[rev-vdW-DF2] bilayer of α-In2Se3-type Ga2S3 (fourfold side down) sliding from AbBcA BaAcB to AbBcA CbBaC stacking, stacking sequence read from the bottom up, capital letters denote anions (remark: not checked against measurements; sensitive to the choice of valence shells; a change to the β form may be easier than sliding): sliding barrier (out of AbBcA BaAcB stacking) = 15.64 meV per unit cell, sliding barrier per area (out of AbBcA BaAcB stacking) = 1.381 meV/Å², sliding barrier (out of AbBcA CbBaC stacking) = 13.78 meV per unit cell
[optB86b-vdW] monolayer α-In2Se3 (tetrahedral side up) sliding over monolayer α-In2Se3 (tetrahedral side down) from the AbBcA BaCcB to the AbBcA CbAaC configuration, under -2% biaxial strain, stacking listed bottom to top, anions in uppercase (remark: not checked against measurements; a layer's own planes slip at some shifts, so it may keep its form only by symmetry; sensitive to the choice of valence shells; a change to the β form may be easier than sliding): E_barrier for interlayer sliding = 20.89 meV per unit cell, interlayer sliding barrier per unit area = 1.533 meV Å⁻²
[r²SCAN+rVV10] a parallel bilayer of PtSe2 on HfS2 sliding from AbC AbC to AbC BcA stacking, sites lettered from the bottom, anions in capitals, strained to a common lattice (remark: not checked against measurements): sliding barrier (out of AbC AbC stacking) = 20.84 meV per unit cell, sliding barrier per area (out of AbC AbC stacking) = 1.799 meV/Å², sliding barrier (out of AbC BcA stacking) = 10.01 meV per unit cell, peak interlayer shear stress (out of AbC AbC stacking) = 406 MPa
[optB86b-vdW] bilayer of α-In2Se3-type In2S3 (fourfold side up) on α-In2Se3-type In2S3 (fourfold side down) sliding from AbBcA BaCcB to AbBcA CbAaC stacking, stacking sequence read from the bottom up, capital letters denote anions (remark: not checked against measurements; a layer's own planes slip at some shifts, so it may keep its form only by symmetry; sensitive to the choice of valence shells; a change to the β form may be easier than sliding): E_barrier for interlayer sliding = 22.44 meV per unit cell, interlayer sliding barrier per unit area = 1.719 meV Å⁻²
[optB86b-vdW] parallel two-layer InSe with the top layer sliding from BccB to CaaC over an AbbA bottom layer, out-of-plane pressure of 8 GPa, stacking labeled bottom to top, anions in uppercase (remark: not checked against measurements; sensitive to the choice of valence shells): E_barrier for interlayer sliding = 114.71 meV per unit cell, interlayer sliding barrier per unit area = 8.188 meV Å⁻², peak interlayer shear stress τ_max = 1887 MPa
[r²SCAN+rVV10] antiparallel bilayer of PtS2 on H-MoTe2 sliding from AbA BaC to AbA CbA stacking, stacking notation starts at the bottom, capitals mark anions, common in-plane lattice imposed on the layers (remark: not checked against measurements): interlayer slip barrier from AbA BaC stacking = 25.27 meV per unit cell, energy barrier per unit area for sliding out of AbA BaC stacking = 2.339 meV Å⁻², sliding barrier (out of AbA CbA stacking) = 12.05 meV per unit cell, peak shear stress between the layers on leaving the AbA BaC registry = 498 MPa
[r²SCAN+rVV10] antiparallel bilayer of boron phosphide on WS2 sliding from AbA Ba to AbA Cb stacking, stacking notation starts at the bottom, capitals mark anions, common in-plane lattice imposed on the layers (remark: not checked against measurements): sliding barrier (out of AbA Cb stacking) = 24.90 meV per unit cell, sliding barrier per area (out of AbA Cb stacking) = 2.833 meV/Å², sliding barrier (out of AbA Ba stacking) = 0.28 meV per unit cell, peak interlayer shear stress (out of AbA Cb stacking) = 519 MPa
[optB86b-vdW] stack of two antiparallel PtS2 monolayers slipping from the AbC AcB to the AbC BaC stacking sequence, out-of-plane pressure of 8 GPa, stacking labeled bottom to top, anions in uppercase (remark: not checked against measurements; sensitive to the choice of valence shells): E_barrier for interlayer sliding = 82.00 meV per unit cell, interlayer sliding barrier per unit area = 7.539 meV Å⁻², peak interlayer shear stress τ_max = 1822 MPa
[r²SCAN+rVV10] a parallel bilayer of GaS on H-MoTe2 sliding from AbA BccB to AbA CaaC stacking, sites lettered from the bottom, anions in capitals, strained to a common lattice (remark: not checked against measurements): sliding barrier (out of AbA BccB stacking) = 19.17 meV per unit cell, sliding barrier per area (out of AbA BccB stacking) = 1.750 meV/Å², sliding barrier (out of AbA CaaC stacking) = 9.33 meV per unit cell
[rev-vdW-DF2] a parallel bilayer of WSe2 sliding from AbA BcB to AbA CaC stacking, under a vertical pressure of 8 GPa, sites lettered from the bottom, anions in capitals (remark: not checked against measurements; sensitive to the choice of valence shells): E_barrier for interlayer sliding = 65.62 meV per unit cell, interlayer sliding barrier per unit area = 6.962 meV Å⁻², peak interlayer shear stress τ_max = 1829 MPa
[rev-vdW-DF2] a parallel bilayer of H-MoTe2 sliding from AbA BcB to AbA CaC stacking, under a vertical pressure of 2 GPa, sites lettered from the bottom, anions in capitals (remark: not checked against measurements; sensitive to the choice of valence shells): E_barrier for interlayer sliding = 41.84 meV per unit cell, interlayer sliding barrier per unit area = 3.893 meV Å⁻², peak interlayer shear stress τ_max = 965 MPa
[r²SCAN+rVV10] an antiparallel bilayer of SnSe2 on HfSe2 sliding from AbC AcB to AbC BaC stacking, sites lettered from the bottom, anions in capitals, strained to a common lattice (remark: not checked against measurements): sliding barrier (out of AbC AcB stacking) = 18.82 meV per unit cell, sliding barrier per area (out of AbC AcB stacking) = 1.520 meV/Å², sliding barrier (out of AbC BaC stacking) = 9.53 meV per unit cell, peak interlayer shear stress (out of AbC AcB stacking) = 328 MPa